Simulation summary

With r2SCAN+D4, we obtain for the zinc oxide (100) surface (#61) (8.2 Å film) an E_vac − E_CBM of 4.01 eV. Experimentally, ZnO (P63mc) has an electron affinity of 4.3 eV (n-type). With HSE06 hybrid DFT, we obtain for the CuKTe (11-20) surface (#194) (11.0 Å film) an E_vac − E_CBM of 2.31 eV. With DFT (PBEsol), we obtain for a film with its surfaces parallel to the (110) planes of copper gallium telluride (about 8 Å thick, with Se for the outermost Te) an E_vac − E_CBM of 4.00 eV. With WC, we obtain for the Cs2SiH2F4 (010) surface (#12) (11.8 Å film) an E_vac − E_CBM of 1.50 eV. With DFT (PBEsol), we obtain for the thortveitite-type manganese pyroarsenate (110) surface (10.4 Å film) (remark: not the ground state) an E_vac − E_CBM of 4.64 eV. With HSE06 hybrid DFT, we obtain for the (001) surface of CsAuTeSe2 (C2/c) (7.3 Å film) an E_vac − E_CBM of 2.87 eV. With HSEsol, we obtain for the dicalcium plumbide (100) surface (#62) (11.0 Å film) an E_vac − E_CBM of 2.32 eV. With SG4, we obtain for a sheet of Mo3S2Se3Te (Cm) (2 layers) (remark: doubtful) an E_vac − E_CBM of 3.48 eV. Calculations on a two-dimensional structure of Sn2Ge2S3Se5 with TASK (remark: doubtful) yield an E_vac − E_CBM of 5.36 eV. With DFT-LDA, we obtain for the Sn2BaTe3 (100) surface (#15) (14.0 Å film) an E_vac − E_CBM of 4.61 eV. Calculations on a sheet of Sb2STe2 (P2/m) (1 layer) with SG4 yield an E_vac − E_CBM of 4.60 eV. With DFT (PBEsol), we obtain for the (10-10) surface of Cs3ClBr2 (P-3m1) (17.4 Å film) (remark: doubtful: two programs disagree under PBEsol) an E_vac − E_CBM of 0.99 eV.